Computed values

Formula & Case & Method & Remark & Result \\
\hline
antipolar Pbca ZrO₂ co-doped with 6.25% Sc on the cation sublattice and 3.12% Cl on the anion sublattice & 0 GPa, Zr₃₀Sc₂O₆₂Cl₂ quasirandom supercell, single configuration & DFT (LDA) & not checked against measurements & ΔE vs. Pca2_1 -16.8 meV per formula unit \\
gaseous ScH2(NH2) & name: amidodihydridoscandium & binary-encounter-Bethe (BEB) theory on G0W0 levels//ωB97X-D3(BJ) & not checked against measurements & total electron-impact ionization cross section Q_ion(10 eV) 0.0634 Å²; total electron-impact ionization cross section Q_ion(12 eV) 0.899 Å²; total electron-impact ionization cross section Q_ion(15 eV) 2.26 Å²; total electron-impact ionization cross section Q_ion(20 eV) 4.18 Å²; total electron-impact ionization cross section Q_ion(30 eV) 6.38 Å²; total electron-impact ionization cross section Q_ion(50 eV) 7.87 Å² \\
OH-terminated anatase TiO₂(001) (4.7 terminal OH nm⁻²) & N atom (in C4H13N2Si; bonded to 2 C and Si) of the adsorbed product of the step O-H* + SiH(NMe2)3 → O-SiH(NMe2)2* + HNMe2, coverage 0.78 × 10¹⁴ cm⁻² & HSE06 ΔSCF on r2SCAN+rVV10 geometries & not checked against measurements; the real surface's full reconstruction is left out; the product may have lower forms & ΔE_B(N 1s) relative to gas-phase 3DMAS (N bound to 2 C and Si) 0.15 eV \\
surface reaction SiH₂I₂* → SiHI₂* + H* on silicon-terminated NbSi₂(10-12) precovered with 7.8 CH₃/nm² & supercell area of 1.53 nm² & harmonic transition-state theory on RPBE//rev-vdW-DF2 & the surface itself rearranges; an adsorbed state may be short-lived; it may split as it lands; the layer rearranges into a higher form than its reference, and a lower one may exist; may include a further rebuilding of the surface; the reactant is unbound in this method, so this means little & log10 of the forward rate constant in s⁻¹ at 200 °C -10.2; log10 of the forward rate constant in s⁻¹ at 300 °C -6.3; log10 of the forward rate constant in s⁻¹ at 400 °C -3.5 \\